Computed values

A surface Pt atom (bonded to H and 9 Pt; 0.1 Å above the adsorbate-free surface's top heavy atom; one of 2 alike) beside reacted dicobalt hexacarbonyl tert-butylacetylene (split into C12H9Co2O6 (on Pt) and H (on Pt)) on clean Pt(111) surface (surface coverage 0.94 nm⁻²) was studied in r²SCAN on r²SCAN+rVV10 geometries (remark: other products may be lower), where its Bader atomic charge q(Pt) in the electronic ground state equals -0.02 e and its Bader atomic charge q(Pt) in the core-hole final state, hole charge counted equals 0.04 e. Pt on Ti's site in TiSi (space group Pnma) was studied in r²SCAN, where its QTAIM atomic charge q(Pt) equals -1.06 e, its Pt site moment, m(Pt) equals 0 μB, its relaxation volume ΔV_rel equals 0.2 Å^3, its shortest Pt-Si interatomic distance equals 2.48 angstrom and its shortest Pt-Ti interatomic distance equals 3.14 angstrom. Within r²SCAN, Pt diffusion by exchange with a vacancy in ScAl (space group No. 221) (substitutional on the Sc site, paired with V_Sc) is found to have a Q_Bader(Pt), lowest-energy state of -3.32 e, a μ(Pt) in the lowest-energy state of 0 μB, a ΔV_rel (ground state) of -17.2 Å^3, a closest Pt-Al contact in the lowest-energy structure of 2.61 angstrom and a closest Pt-Sc contact in the lowest-energy structure of 3.33 angstrom. Within r²SCAN, Pt on Hf's site at the coherent twin boundary through the cations on (111) in HfN (space group Fm-3m) is found to have a Bader charge of Pt at the site nearest the fault plane of -0.30 e, a dNN(Pt), site closest to fault plane of 2.204 angstrom, a Q_Bader(Pt), far from the fault of -0.19 e, a shortest interatomic distance to Pt at a site far from the fault of 2.063 angstrom and a relaxation volume Ω_rel in the bulk-like region distant from the fault of 6.5 Å^3.